Simulation summary

At the rVV10 level, C18H14O2S2 in P-1 (at 1 GPa) shows a calculated band gap of 0.7 eV.